r2SCAN+rVV10 gives a gain peak (mostly the O-H stretch of hydrogen-bonded OH bonded to Si; the lower in wavenumber of 2 such) in the infrared difference spectrum (after less before, reacting groups only, field normal to the surface, 20 cm-1 line width) of the step Ru(chd)(CO)3 → Ru(chd)(CO)2* + CO (chd = 1,3-cyclohexadiene) on α-cristobalite SiO2(101) surface with 4.9 single silanol groups per nm² (cell covering 1.6 square nanometres) (remark: such values missed their lab check in r2SCAN+rVV10; the product may have lower forms) a harmonic wavenumber of 3682 cm-1.
RPBE at r2SCAN's lattice predicts that the oxygen–oxygen complex (O_i–O_i) in alpha-aluminum oxide (charge +2, C1 symmetry, local vibrational mode: the highest of 2, mainly a stretch of O-O) (remark: its lab check passed, but had no case like this) has a harmonic wavenumber of 1079 cm-1.
DFT-r2SCAN gives C on O's site next to La on Zr's site in monoclinic ZrO2 (space group P21/c) (charge +3, at a 3-fold site of O, C1 symmetry, local vibrational mode: the 2nd highest of 3, an asymmetric O-C-O stretch) (remark: its lab check passed, but had no case like this; the structure may be metastable in r2SCAN) a harmonic wavenumber of 1206 cm-1 and a harmonic wavenumber (¹³C in place of ¹²C at the defect's C) of 1176 cm-1.
HSE06 at r2SCAN's lattice predicts that Fe on Ga's site next to Si on Ga's site in wurtzite GaN (space group P63mc) (charge 0, C1 symmetry, local vibrational mode: the 2nd highest of 8, mainly a stretch of N-Si) (remark: may lie within the host's longitudinal optical band) has a harmonic wavenumber of 777 cm-1.
r2SCAN+rVV10 gives a gain peak (mostly the N-H stretch of NH bonded to two Si; the higher in wavenumber of 2 such) in the infrared difference spectrum (after less before, reacting groups only, field normal to the surface, 20 cm-1 line width) of the step N-H* + Hf(NMe2)4 → N-Hf(NMe2)3* + HNMe2 on (10-10)-oriented β-Si3N4 with 4.5 NH2 and 4.5 NH surface species per nm² (cell covering 1.3 square nanometres) (remark: such values missed their lab check in r2SCAN+rVV10; the product may have lower forms) a harmonic wavenumber of 3556 cm-1.
DFT-r2SCAN predicts that the phosphorus–cadmium complex (P_In–Cd_In) in InP (indium(III) phosphide) (charge -1, C1 symmetry, local vibrational mode: the 3rd highest of 10, mostly of atoms other than the defect's P, in a phonon gap) (remark: its lab check passed, but had no case like this; less sure, as it changed much with one k-point) has a harmonic wavenumber of 285 cm-1.
DFT-PBEsol predicts that the band of the bend of OH bonded to Hf and Zr (the higher in wavenumber of 2 such; one mode per cell) at the reacting site after the step O-H* + ZrCl4 → O-ZrCl3* + HCl on hydroxyl-terminated monoclinic HfO2(-111) with 2.3 terminal and 2.3 bridged OH per nm² (cell covering 1.3 square nanometres) (remark: such values missed their lab check in r2SCAN+rVV10; the product may have lower forms) has a harmonic wavenumber of 725 cm-1.
r2SCAN+rVV10 predicts that the band of the bend of OH bonded to Ga and W (the higher in wavenumber of 2 such; one mode per cell) at the reacting site before the step O-WF5* + H2O → O-WF4(OH)* + HF (earlier: WF6 binds at O-H and loses F as HF) on a-InGaZnO4 (6.9 OH/nm²) (cell covering 1.2 square nanometres) (remark: such values missed their lab check in r2SCAN+rVV10; one small patch, and a learned potential made the glass) has a harmonic wavenumber of 940 cm-1 and a harmonic wavenumber with D in place of H of 746 cm-1.
rev-vdW-DF2 gives the band of the antisymmetric C-H stretch of CH3 bonded to C (the 3rd highest in wavenumber of 3 such; one mode per cell) at the reacting site after the step ZnEt2 → ZnEt* + Et* on uncovered (110) face of molybdenum (cell covering 1.1 square nanometres) (remark: such values missed their lab check in r2SCAN+rVV10; the product may have lower forms) a harmonic wavenumber of 2939 cm-1.
r2SCAN+rVV10 gives a gain peak (mostly the antisymmetric deformation of CH3 bonded to Si) in the infrared difference spectrum (after less before, reacting groups only, field normal to the surface, 20 cm-1 line width) of the step O-H* + SiMe3(NMe2) → O-SiMe3* + HNMe2 on Si(111) slab bearing a single chemisorbed OH on every top-layer atom (cell covering 1.2 square nanometres) (remark: an idealized termination; the product may have lower forms) a harmonic wavenumber of 1471 cm-1.
HSE06 at r2SCAN's lattice predicts that the hydrogen–vacancy complex (H_i–V_As) in AlAs (aluminum arsenide) (charge +2, C3v symmetry, local vibrational mode: the 3rd highest of 3, mostly of atoms other than the defect's H, in a phonon gap) (remark: its lab check passed, but had no case like this) has a harmonic wavenumber (64-site cell, one k-point) of 277 cm-1.
HSE06 at r2SCAN's lattice predicts that the vacancy–silicon complex (V_In–Si_Ga) in CuAu-I ordered InGaAs2 (space group No. 115) (In and Ga in alternate (001) planes (the real alloy is mostly random), charge 0, C1 symmetry, local vibrational mode: the 3rd highest of 3) has a harmonic wavenumber (64-site cell, one k-point) of 346 cm-1.
r2SCAN+rVV10 gives the band of the rock of CH3 bonded to Al and Ru (the lower in wavenumber of 2 such; one mode per cell) at the reacting site after the step AlMe3 → AlMe2* + Me* on uncovered (0001) face of ruthenium (cell covering 1.0 square nanometres) (remark: such values missed their lab check in r2SCAN+rVV10; the product may have lower forms) a harmonic wavenumber of 520 cm-1.
DFT-r2SCAN predicts that interstitial N next to interstitial N in wurtzite AlN (space group P63mc) (charge 0, C1 symmetry, local vibrational mode: the highest of 3, mainly a stretch of N-N) has a harmonic wavenumber of 1501 cm-1 and a harmonic wavenumber (¹⁵N in place of ¹⁴N at both of the defect's N) of 1450 cm-1.
RPBE at r2SCAN's lattice predicts that the oxygen–boron complex (O_C–B_Si) in 4H-silicon carbide (space group No. 186) (4H polytype, charge 0, Cs symmetry, local vibrational mode: the only one, mostly of atoms other than the defect's B and O, in a phonon gap) (remark: its lab check passed, but had no case like this) has a harmonic wavenumber of 711 cm-1.
RPBE at r2SCAN's lattice gives Sb on Si's site next to interstitial F in zinc-blende SiGe (space group F-43m) (an ordered alloy, charge 0, Cs symmetry, local vibrational mode: the 3rd highest of 5 found about its light atoms, in a phonon gap) (remark: its lab check passed, but had no case like this; the defect has a further local mode, which wasn't calculated) a harmonic wavenumber (64-site cell, one k-point) of 270 cm-1.
DFT-r2SCAN predicts that the hydrogen–vacancy complex (H_i–V_B) in cubic boron arsenide (space group No. 216) (charge 0, C3v symmetry, local vibrational mode: the highest of 2, mainly a stretch of As-H) has a harmonic wavenumber of 2134 cm-1, a harmonic wavenumber (64-site cell, one k-point) of 2117 cm-1 and a harmonic wavenumber (D in place of the defect's H) of 1519 cm-1.